1. ZnNb2Zr2 in No. 139: PBEsol magnetization M 0.00 Bohr magnetons per atom
2. ZnCdK2P2 in No. 25: r2SCAN+rVV10 magnetization M 0.00 Bohr magnetons per atom